Crystal & Case & Theory & Result \\
\hline
gas-phase reaction SiCl3(CH2CH2CH3) + Si(OCH3)(OSiH3)3 → SiCl2(OCH3)(CH2CH2CH3) + SiCl(OSiH3)3 & second reactant: a molecular model of a methoxy group; surface modeled: silica & ωB97X-D3(BJ) & R_Si–Cl (reacting bond in reactant 1) 2.04 Å; Mayer bond order of the reacting Si-Cl bond in the first reactant 1.20; Si Hirshfeld charge (first reactant) 0.36 e; bond distance d(Si–O) (reactant 2, reacting bond) 1.62 Å; Mayer bond index for the Si-O bond that reacts in the second reactant 1.24; Hirshfeld charge of the reacting Si atom in the second reactant 0.6 e \\
the gas-phase reaction SiCl3(CH2CH2CH3) + HOSiH2OSiH2OH → SiCl2(CH2CH2CH3)(OSiH2OSiH2OH) + HCl & second reactant: a molecular model of a pair of neighbouring silanols; surface modeled: silica & ωB97X-D3(BJ) & R_Si–Cl (reacting bond in reactant 1) 2.04 Å; Mayer bond order of the reacting Si-Cl bond in the first reactant 1.20; Si Hirshfeld charge (first reactant) 0.36 e; H-O distance (shorter reacting bond in the second reactant) 0.96 Å; H-O Mayer bond order (shorter reacting bond in the second reactant) 0.94; H-O distance (longer reacting bond in the second reactant) 0.97 Å \\
reactant complex (RC) for MoOCl$_{4}$ + Si(OCH$_{3}$)(OSiH$_{3}$)$_{3}$ → MoO(CH$_{3}$O)Cl$_{3}$ + SiCl(OSiH$_{3}$)$_{3}$ in the gas phase & singlet; second reactant: a molecular model of a methoxy group; surface modeled: silica & ωB97X-D3(BJ) & Si–Cl separation for the bond created by the reaction 3.36 Å; Si-Cl MBO (bond formed on reaction) 0.04 \\
formation of GeCl and SiH$_{3}$Cl from GeCl$_{2}$ and SiH$_{3}$ via gas-phase abstraction & - & ωB97X-D3(BJ) & distance between the newly bonded Si and Cl atoms in the second product 2.05 Å; MBO(Si–Cl) for the new bond in the second product 1.13; Hirshfeld atomic charge of Si in the second reaction product 0.34 e \\
reactant complex (RC) for MoCl$_{5}$ + Si(CH$_{3}$)(OSiH$_{3}$)$_{3}$ → Mo(CH$_{3}$)Cl$_{4}$ + SiCl(OSiH$_{3}$)$_{3}$ in the gas phase & doublet; second reactant: a molecular model of a methyl; surface modeled: a low-k organosilicate & ωB97X-D3(BJ) & Si–Cl separation for the bond created by the reaction 3.44 Å; Si-Cl MBO (bond formed on reaction) 0.04 \\
gas-phase metathesis [NiCl$_{2}$(tmeda)] + SiH$_{2}$Cl$_{2}$ → [NiHCl(tmeda)] + SiHCl$_{3}$ & tmeda: tetramethylethylenediamine & ωB97X-D3(BJ) & distance between the newly bonded Si and Cl atoms in the second product 2.03 Å; MBO(Si–Cl) for the new bond in the second product 1.22; Hirshfeld atomic charge of Si in the second reaction product 0.35 e \\
activated complex in the gas-phase reaction between MoOCl$_{4}$ and Si(OCH$_{3}$)(OSiH$_{3}$)$_{3}$ yielding MoO(CH$_{3}$O)Cl$_{3}$ and SiCl(OSiH$_{3}$)$_{3}$ & singlet path; second reactant: a molecular model of a methoxy group; surface modeled: silica & ωB97X-D3(BJ) & length of the forming Si–Cl bond 2.30 Å; MBO(Si···Cl) for the bond being formed 0.63 \\
gaseous SiCl2(OEt)⁺ & singlet, cation of: dichloro(ethoxo)silicon & ωB97X-D3(BJ) & silicon–chlorine distance (centre to ligand) 1.945 Å; Si–O distance 1.550 Å; Cl–Si–Cl valence angle 119 deg; smallest angle subtended at silicon by its chlorine and oxygen neighbours 118 deg; θ$_{max}$(Cl–Si–O) 122 deg \\
the first transition state in the aqueous cleavage of the Si-Cl bond of SiH3-Cl by HF & 3 further explicit waters, etchant at 1 mol/L, associative path; at this point: Si-F forms and 2 H transfers & B3LYP-D4/C-PCM & Si–Cl distance to the leaving group 2.154 Å; modulus of the imaginary frequency ω$_{i}$ 138 1/cm; length of the forming Si–F bond 2.403 Å; ∠(incoming group···central atom–leaving group) 179 deg \\
gaseous SiH2Cl2 & - & PBE0-D3(BJ) & Si-Cl bond length 2.04 Å; Si-H bond length 1.47 Å \\
gaseous SiCl4(PMe3) & - & PBE0-D3(BJ) & R(Si-Cl), central atom-ligand 2.108 Å; R(Si-P), central atom-ligand 2.394 Å; IAO charge on the central Si 0.98 e; net atomic charge of the central silicon atom by Bader partitioning 2.86 e \\
exit-channel complex of the gas-phase ScCl$_{3}$ + SiH$_{2}$I$_{2}$ → ScCl$_{2}$I + SiH$_{2}$ClI ligand exchange & singlet & ωB97X-D3(BJ) & Si–Cl separation for the bond created by the reaction 2.12 Å; Si-Cl MBO (bond formed on reaction) 0.89 \\
transition state of the gas-phase ligand exchange MoO2Cl2 + SiH3N(CH3)2 → MoO2(N(CH3)2)Cl + SiH3Cl & singlet path & ωB97X-D3(BJ) & length of the forming Si–Cl bond 2.15 Å; MBO(Si···Cl) for the bond being formed 0.85 \\
the reactant complex of the gas-phase reaction SiCl3(CH2CH2CH3) + HOSiH2OSiH2OH → SiCl2(CH2CH2CH3)(OSiH2OSiH2OH) + HCl & singlet; second reactant: a molecular model of a pair of neighbouring silanols; surface modeled: silica & ωB97X-D3(BJ) & r_Si–Cl (bond cleaved in the reaction) 2.05 Å; Mayer bond index of the Si-Cl bond that the reaction cleaves 1.15; r_H–O (bond cleaved in the reaction) 0.96 Å; Mayer bond index of the H-O bond that the reaction cleaves 0.91; Si–O separation for the bond created by the reaction 4.29 Å; Si-O MBO (bond formed on reaction) 0.00 \\
exit-channel complex of the gas-phase InCl$_{3}$ + Si$_{2}$H$_{6}$ → InHCl$_{2}$ + SiH$_{3}$SiH$_{2}$Cl ligand exchange & singlet & ωB97X-D3(BJ) & Si–Cl separation for the bond created by the reaction 2.13 Å; Si-Cl MBO (bond formed on reaction) 0.91 \\
formation of SiHCl$_{2}$ and HCl from SiHCl$_{3}$ and a free H atom via gas-phase abstraction & - & ωB97X-D3(BJ) & R_Si–Cl (reacting bond in reactant 1) 2.03 Å; Mayer bond order of the reacting Si-Cl bond in the first reactant 1.22; Si Hirshfeld charge (first reactant) 0.35 e \\
Si(OH)(CH$_{3}$)$_{3}$···SiCl(OSiH$_{3}$)$_{3}$ product complex formed from SiCl(CH$_{3}$)$_{3}$ and Si(OH)(OSiH$_{3}$)$_{3}$ in the gas phase & singlet; second reactant: a molecular model of a lone silanol; surface modeled: silica & ωB97X-D3(BJ) & Si–Cl separation for the bond created by the reaction 2.05 Å; Si-Cl MBO (bond formed on reaction) 1.12 \\
the intermediate in the aqueous cleavage of the Si-Cl bond of Si(OSiH3)3-Cl (a cluster model of SiO2 with leftover Cl) by water (helped by HF) & 3 further explicit waters, etchant at 1 mol/L, associative path; at this point: adduct & B3LYP-D4/C-PCM & Si–Cl distance to the leaving group 2.343 Å \\
gaseous SiCl(OH)3⁺ & doublet, cation of: chlorotrihydroxysilane & ωB97X-D3(BJ) & Si–Cl distance 2.114 Å; shortest centre–ligand Si–O bond distance 1.577 Å; longest Si–O distance from the central atom to a ligand 1.665 Å; smallest angle subtended at silicon by its chlorine and oxygen neighbours 79 deg; θ$_{max}$(Cl–Si–O) 115 deg; smallest ∠(O–Si–O) 114 deg \\
gas-phase reaction SiCl3(CH2CH2CH3) + Si(OH)(OSiH3)3 → Si(OSiH3)3(OSiCl2(CH2CH2CH3)) + HCl & second reactant: a molecular model of a lone silanol; surface modeled: silica & ωB97X-D3(BJ) & R_Si–Cl (reacting bond in reactant 1) 2.04 Å; Mayer bond order of the reacting Si-Cl bond in the first reactant 1.20; Si Hirshfeld charge (first reactant) 0.36 e; bond distance d(H–O) (reactant 2, reacting bond) 0.96 Å; Mayer bond index for the H-O bond that reacts in the second reactant 0.93 \\
gas-phase reaction SiCl(CH3)3 + cyclo[OSiH2OSiH2OSiH2] → Si(CH3)3(OSiH2OSiH2OSiH2Cl) & second reactant: a molecular model of a siloxane ring of three Si; surface modeled: silica & ωB97X-D3(BJ) & Si–Cl distance in the product (broken bond) 4.12 Å; Mayer bond order of the broken Si-Cl bond in the product 0.00; new Si–O bond length in the product 1.66 Å; Mayer bond order of the new Si-O bond in the product 1.02; new Si–Cl bond length in the product 2.06 Å; Mayer bond order of the new Si-Cl bond in the product 1.11 \\
transition state of the gas-phase ligand exchange PtCl2(CO)2 + SiH3N(CH3)2 → Pt(N(CH3)2)Cl(CO)2 + SiH3Cl & singlet path & ωB97X-D3(BJ) & length of the forming Si–Cl bond 2.30 Å; MBO(Si···Cl) for the bond being formed 0.74 \\
SiCl$_{2}$(OCH$_{3}$)(CH$_{2}$CH$_{2}$CH$_{3}$)···SiCl(OSiH$_{3}$)$_{3}$ product complex formed from SiCl$_{3}$(CH$_{2}$CH$_{2}$CH$_{3}$) and Si(OCH$_{3}$)(OSiH$_{3}$)$_{3}$ in the gas phase & singlet; second reactant: a molecular model of a methoxy group; surface modeled: silica & ωB97X-D3(BJ) & Si–Cl separation for the bond created by the reaction 2.05 Å; Si-Cl MBO (bond formed on reaction) 1.11 \\
MoHCl$_{4}$···SiCl(OSiH$_{3}$)$_{3}$ product complex formed from MoCl$_{5}$ and SiH(OSiH$_{3}$)$_{3}$ in the gas phase & doublet; second reactant: a molecular model of a hydride; surface modeled: silica & ωB97X-D3(BJ) & Si–Cl separation for the bond created by the reaction 2.03 Å; Si-Cl MBO (bond formed on reaction) 1.20 \\